Simulation summary

CaIrB(1 0 0) slab in C2/m, film thickness 10.5 Å; GGA-PBEsol; surface formation energy: 1.96 J/m²
V2CuGa(0 0 1) slab in P2_1/m, film thickness 8.3 Å; GGA-PBEsol; surface formation energy: 1.30 J/m²
Cu2O3(0 1 0) slab in Fdd2, film thickness 11.9 Å; SevenNet-l3i5 (machine-learned potential); surface formation energy: 1.00 J/m²
SrMgLaIn(1 1 0) slab in P4mm, film thickness 5.6 Å; GGA-PBEsol; surface formation energy: 0.71 J/m²
perovskite SrIrO3 in Pnma, (001) surface, 5.5 Å film; r²SCAN; surface formation energy: 1.22 J/m²
Sc2SbBi(0 1 0) slab in Pbcm, film thickness 3.6 Å; r²SCAN; surface formation energy: 0.73 J/m²
Ti2W3 in R-3m, (0001) surface, 4.6 Å film; r²SCAN; surface formation energy: 2.58 J/m²
TiCoAl in I4mm, (100) surface, 8.5 Å film; GGA-PBEsol; surface formation energy: 2.49 J/m²
Sc3Ru3Ge2Si(10-10) slab in P-62m, film thickness 17.9 Å; WC (remark: doubtful: it includes the strain energy of another functional's geometry); surface formation energy: 2.19 J/m²
Pd2NiSb6(10-10) slab in P-31m, film thickness 22.9 Å; HSE (remark: doubtful: it includes the strain energy of another functional's geometry); surface formation energy: 0.72 J/m²
ScTaGa(0 0 1) slab in P4/nmm, film thickness 14.9 Å; PET-OMat-S (machine-learned potential); surface formation energy: 0.75 J/m²
In3PSb2 in P-3m1, (11-20) surface, 6.0 Å film; GGA-PBEsol; surface formation energy: 0.62 J/m²
Ba2NiN2(0 0 1) slab in I4/mmm, film thickness 18.9 Å; r2SCAN+rVV10; surface formation energy: 0.69 J/m²
Pb2Sn4S3Se3(1 1 0) slab in P2/m, film thickness 10.8 Å; r2SCAN+rVV10; surface formation energy: 0.42 J/m²
Cd2ZnSeTe2(0 1 0) slab in Cmc2_1, film thickness 3.8 Å; GGA-PBEsol; surface formation energy: 0.24 J/m²
Nb3Rh in Fm-3m, (110) surface, 9.0 Å film; PET-MAD-S 1.6 (machine-learned potential); surface formation energy: 2.38 J/m²
beta-PbO2(1 1 0) slab, film thickness 3.5 Å; HSE (remark: doubtful: it includes the strain energy of another functional's geometry); surface formation energy: 1.17 J/m²
Hf4BiAsP2(11-20) slab in P-6m2, film thickness 9.3 Å; HSE (remark: doubtful: it includes the strain energy of another functional's geometry); surface formation energy: 1.66 J/m²
Hf2Zr7(10-10) slab in P-62m, film thickness 7.5 Å; r2SCAN+SOC (remark: doubtful: it includes the strain energy of another functional's geometry); surface formation energy: 1.87 J/m²
NaCl-type CeSb(1 1 0) slab, film thickness 11.1 Å; PET-OMat-S (machine-learned potential); surface formation energy: 0.69 J/m²
TiCoNiZn(1 1 0) slab in F-43m, film thickness 4.1 Å; r²SCAN; surface formation energy: 2.03 J/m²
TiV2C2 in R-3m, (11-20) surface, 10.3 Å film; HSE (remark: doubtful: it includes the strain energy of another functional's geometry); surface formation energy: 3.59 J/m²
AuAgIn(1 1 0) slab in I4mm, film thickness 9.0 Å; HISS (remark: doubtful: it includes the strain energy of another functional's geometry); surface formation energy: 0.60 J/m²
HfTiAg2 in P4mm, (110) surface, 4.7 Å film; PET-OMAD-S (machine-learned potential); surface formation energy: 1.60 J/m²
Pb4SnS4Te in R3m, (11-20) surface, 4.2 Å film; r²SCAN; surface formation energy: 0.18 J/m²
HNiOCl(0 1 0) slab in R3m, film thickness 4.9 Å; r²SCAN; surface formation energy: 0.54 J/m²
Zr2Se(11-20) slab in P6_3/mmc, film thickness 5.2 Å; r2SCAN+SOC (remark: doubtful: it includes the strain energy of another functional's geometry); surface formation energy: 1.52 J/m²
Sc2InAl2N5(0 1 0) slab in Imm2, film thickness 4.4 Å; r2SCAN+D3(BJ)-ATM (remark: doubtful: it includes the strain energy of another functional's geometry); surface formation energy: 1.26 J/m²
YbCuBi(10-10) slab in P6_3mc, film thickness 11.9 Å; GGA-PBEsol; surface formation energy: 1.08 J/m²
In2GaPSb2(11-20) slab in P3m1, film thickness 6.5 Å; MACE-MPA-0 (machine-learned potential); surface formation energy: 0.42 J/m²
MgZn2O3(11-20) slab in P-3m1, film thickness 6.0 Å; r2SCAN+D3(BJ); surface formation energy: 2.17 J/m²
MoSi2-type Au2Al in I4/mmm, (101) surface, 12.4 Å film; EAM (force field); surface formation energy: 1.11 J/m²